Computed values

crystal	symmetry	case	method	result
Cu2 Ge1 Hg1 Se2 Te2	Fmm2	+1.6% biaxial strain parallel to (010)	DFT (r2SCAN)	longest Te–neighbour distance in the first coordination sphere 2.803 Å; strain perpendicular to the (010) plane -1.145 %
Se3 Te1 Zn4	Pmm2	-	r2SCAN+rVV10	longest Te–neighbour distance in the first coordination sphere 2.669 Å
Ge1 Li2 Se2 Te1	Imm2	+3% biaxial strain parallel to (001)	DFT (r2SCAN)	longest Te–neighbour distance in the first coordination sphere 2.880 Å; strain perpendicular to the (001) plane -3.518 %
S1 Sb4 Se4 Te1	P2/m	-1.5% biaxial strain parallel to (001)	r2SCAN+D3(BJ)	longest Te–neighbour distance in the first coordination sphere 3.095 Å; strain perpendicular to the (001) plane 1.512 %
Be1 Se2 Te2 Zn3	Pmm2	P = 3 GPa	DFT (r2SCAN)	longest Te–neighbour distance in the first coordination sphere 2.570 Å; volume change -4.474 %
Pb5Se4Te	C2/m	+1.5% uniaxial strain along [001]	hybrid DFT (HSE06)	longest Te–neighbour distance in the first coordination sphere 3.226 Å; mean strain normal to the load axis -0.484 %
Ca4 Se1 Te3	Cmmm	-1.5% uniaxial strain parallel to [010]	DFT (r2SCAN)	longest Te–neighbour distance in the first coordination sphere 3.210 Å; mean strain normal to the load axis 0.222 %
Ag1 Au1 N4 Te2	P-1	+0.75% uniaxial strain parallel to [010]	HSE06+D3	longest Te–neighbour distance in the first coordination sphere 2.680 Å; mean strain normal to the load axis -0.405 %
S1 Te1	P1	-3% biaxial strain parallel to (001)	DFT (PBEsol)	longest Te–neighbour distance in the first coordination sphere 2.585 Å; strain perpendicular to the (001) plane 2.037 %
Cu1 Rh1 Te4	P2/m	P = 4 GPa	DFT (r2SCAN)	longest Te–neighbour distance in the first coordination sphere 2.912 Å; volume change -9.015 %
Cd1 Te2 Zn1	Pmm2	-	hybrid DFT (HSE06)	longest Te–neighbour distance in the first coordination sphere 2.824 Å
Ag2CdGeSe3Te	Cm	+0.8% biaxial strain in the (010) plane	DFT (r2SCAN)	longest Te–neighbour distance in the first coordination sphere 2.850 Å; strain perpendicular to the (010) plane -0.804 %
Cd1 Mg1 S1 Te1	Pmm2	-3% biaxial strain parallel to (001)	DFT (r2SCAN)	longest Te–neighbour distance in the first coordination sphere 2.779 Å; strain perpendicular to the (001) plane 4.285 %